According to r2SCAN meta-GGA, a Hf-on-Sc substitution (site 1 of 2) in Sc<sub>8</sub>CuC<sub>4</sub> [P-1] (substituted fraction x = 1/16) has a lattice constant a of 3.376 Å, a lattice constant b of 8.219 Å, a lattice constant c of 8.255 Å, a mean distance from the doped site to its 3 nearest neighbours of 2.217 Å and a change in volume per atom of -0.299 %.
According to HSE06 hybrid DFT, Cs<sub>2</sub>HgClBr<sub>3</sub> [Immm] has an energy of formation of -1.4 eV/atom.
According to DFT (PBEsol), Ti<sub>4</sub>Ni<sub>3</sub>PtGe<sub>4</sub> [P-43m] has a longitudinal speed of sound in a polycrystal of 5.923 km/s, a transverse speed of sound in a polycrystal of 3.258 km/s and an elastic Debye temperature of 435.5 K.
According to r2SCAN meta-GGA, the NiAl<sub>5</sub>(11-20) surface [P-3m1] (8.4 Å thick film) has a work function of 4.0 eV.
At the DFT (PBEsol) level, the C40 chromium disilicide(0001) surface [P6<sub>2</sub>22] (8.4 Å thick film) shows a work function of 4.3 eV. As measured, CrSi2 (P6222) has a work function of 3.7 eV.
At the r2SCAN meta-GGA level, MnPd<sub>5</sub>S [P4/mmm] shows a lattice constant a of 3.936 Å and a lattice constant c of 6.857 Å.
At the r2SCAN+SOC level, the Sr<sub>2</sub>NiGe<sub>2</sub>(010) surface [C2/m] (8.6 Å thick film) shows a work function of 3.1 eV.
According to r2SCAN meta-GGA, RhCo<sub>3</sub>Ir<sub>5</sub> [Imm2] has a density of states within about 0.4 eV of the Fermi level of 1.132 states/eV per atom, a spin polarisation near the Fermi level of -4.19 % and a largest spin moment on one atom of 1.794 μB.
According to DFT-LDA, the Y<sub>3</sub>Sc<sub>7</sub>(100) surface [C2/m] (8.3 Å thick film) (remark: doubtful: it includes the strain energy of another functional's geometry) has a surface energy of 1.3 J/m2.
According to r2SCAN-L, MgSnSi<sub>2</sub>O<sub>6</sub> [R3] has a calculated band gap of 3.1 eV.
According to HSE12, stannite Cu<sub>2</sub>HgSiTe<sub>4</sub> [I-42m] has a calculated band gap of 1.1 eV.
At the DFT (PBEsol) level, the MoPt<sub>2</sub>(100) surface [Immm] (6.9 Å thick film) shows a surface energy of 2.9 J/m2.
At the r2SCAN meta-GGA level, Li substituting for Al (next to 1 C and 3 N) in Al8C3N4 [R-3m] (1 in 24) shows a density of states within about 0.4 eV of the Fermi level of 0.135 states/eV per atom.
At the HSE12s level, the VMoN<sub>2</sub>(11-20) surface [P-6m2] (7.0 Å thick film) shows a work function of 4.7 eV.
According to DFT (PBEsol), Ba<sub>2</sub>HgSb<sub>2</sub> [Cmc2<sub>1</sub>] has an energy of formation of -0.9 eV/atom.
According to AM05, the Ca<sub>2</sub>AsI(11-20) surface [R-3m] (6.5 Å thick film) has a calculated smallest direct gap of 0.994 eV.
At the r2SCAN meta-GGA level, Ba<sub>4</sub>SnGeO<sub>8</sub> [Pm] shows a mean electron mass of 0.48 m_e.
At the HSE12s level, a Cu-on-In substitution in Pd<sub>3</sub>In [Pm-3m] (with 25% copper) shows a density of states within about 0.4 eV of the Fermi level of 0.539 states/eV per atom.
At the HSE06 hybrid DFT level, the Y<sub>6</sub>C<sub>2</sub>N(010) surface [C2/m] (5.3 Å thick film) shows a density of states within about 0.2 eV of the Fermi level of 0.696 states/eV per atom.
At the HSE06 hybrid DFT level, a Zn-on-Ni substitution in Pd<sub>4</sub>NiCuSn<sub>2</sub> [Pmmm] (substituted fraction x = 1/4) shows a substitution energy of 0.1 eV.
At the r2SCAN meta-GGA level, a Mo-on-Bi substitution (site 2 of 3) in Sc<sub>3</sub>Bi<sub>2</sub>Se [C2/m] (substituted fraction x = 1/12) shows a substitution energy of 2.8 eV.
At the PBE0+SOC level, In<sub>4</sub>GaP<sub>2</sub>Sb<sub>3</sub> [P1] shows a calculated widest gap near the Fermi level of 0.861 eV and a calculated gap between filled and empty levels of 0.861 eV.
According to HSE06 hybrid DFT, the (110) surface of MoRh2Zn [P4/mmm] (3.9 Å film) (remark: doubtful: it includes the strain energy of another functional's geometry) has a surface energy of 2.4 J/m2.
According to r2SCAN meta-GGA, CaPd<sub>2</sub>InGa [P4/nmm] has an energy of formation of -0.7 eV/atom.
At the MACE-MPA-0 (machine-learned potential) level, MgIn<sub>2</sub>SnO<sub>6</sub> [R3] shows a bulk modulus of 144 GPa.
At the HISS level, the VNi<sub>2</sub>Zn(110) surface [P4/mmm] (3.6 Å thick film) shows a work function of 4.4 eV.
At the DFT (PBEsol) level, an I-on-Se substitution (site 1 of 3) in Mg<sub>2</sub>Cd<sub>3</sub>Se<sub>5</sub> [I-4m2] (substituted fraction x = 1/25) shows a calculated widest gap near the Fermi level of 1.193 eV and a calculated gap between filled and empty levels of 0.000 eV.
At the DFT (PBEsol) level, a neutral Co vacancy (site 7 of 7) in V<sub>3</sub>Co<sub>13</sub> [Amm2] (32-atom supercell, V-rich conditions) (remark: doubtful) shows a defect formation energy of 2.0 eV.
According to HSE06 hybrid DFT, the SrCu<sub>3</sub>Si<sub>2</sub>(10-10) surface [P6<sub>3</sub>/mmc] (7.0 Å thick film) has a work function of 4.1 eV.
According to PET-MAD-S 1.6+D3(BJ) (machine-learned potential), H<sub>3</sub>SeBr [R3m] (remark: doubtful: it relaxed to a cell whose proportions differ from the given one's by over 8%) has an elastic constant C44 of 7.94 GPa and a Poisson's ratio (Hill average) of 0.312.
According to r2SCAN+rVV10, the ScRuCoP<sub>2</sub>(100) surface [I-4m2] (5.7 Å thick film) has a density of states within about 0.2 eV of the Fermi level of 0.683 states/eV per atom.
At the r2SCAN meta-GGA level, the (100) surface of TiVAl2 [I4/mmm] (5.8 Å film) (remark: doubtful) shows a net moment of 0.1 μB/atom.